Simulation summary

cubic NaSr₄B₃N₆ (space group Im3̄m) by HSE06 => calculated band gap Eg 3.11 eV
tetragonal RbNaS (space group P4/nmm) by r²SCAN+rVV10 => bulk modulus 26 GPa
half-Heusler TmNiSb by r²SCAN+rVV10 => ρ 9.61 g/cm3, energy above the lowest-energy combination of other phases -120 meV per atom
monoclinic aluminium niobate by r²SCAN+rVV10 => volume 11.7 Å³ per atom
orthorhombic Y₁₂Cu₅Sb (space group Immm), (110) surface by PBEsol => surface formation energy 1.07 J m-2
tetragonal HfTaC₂ (space group P4/mmm) by r2SCAN => ρ 13.59 g/cm3, energy above the lowest-energy combination of other phases 27 meV per atom, cohesive energy Ec 8.29 eV per atom, density of states at the Fermi energy 0.26 per eV per atom; vs expt.: Ta0.5Hf0.5C (alloy, rock salt, Fm-3m): density 13.6 g/cm³ (X-ray diffraction)
FeCo2B (space group Pnma) by r2SCAN => mean energy for a set of vacant lattice sites 1.31 eV
orthorhombic BaMn₃O₆ (space group Pnma) by r2SCAN => bulk modulus 98 GPa
TlGaF6 (space group R-3) by r²SCAN+rVV10 => smallest principal effective mass of holes 3.82 m_0, effective hole mass mh* along the direction of largest mass 4.70 m_0, energy separation between the VBM and the opposite-spin valence band edge 0.00 eV, energy separation between the highest and second-highest valence bands at the VBM k-point 0.10 eV
hexagonal Lu₅NiPb₃ (space group P6̄2m) by r²SCAN+rVV10 => volume 24.5 Å³ per atom
ZrCuSiAs-type LaZnAsO, neutral O-site vacancy (V(O)) by r2SCAN => vacancy-induced change in total magnetic moment 0.95 Bohr magnetons
triclinic Ti₇W(CO₃)₁₆ (space group P1̄) by r2SCAN => bulk modulus 41 GPa
orthorhombic BiAlTe (space group Pnma) by HSE06 => calculated Eg (direct) 1.52 eV, calculated E_gap with SO coupling 0.78 eV
tetragonal Al₂TeSe₄ (space group I4/m) by r²SCAN+rVV10 => volume 25.9 Å³ per atom
ilmenite-type manganese metastannate by r²SCAN+U => calculated Eg (direct) 1.62 eV
Sc4CuS2 (space group P63/mmc), neutral Cu vacancy, Cu-rich by r2SCAN => defect formation energy 0.54 eV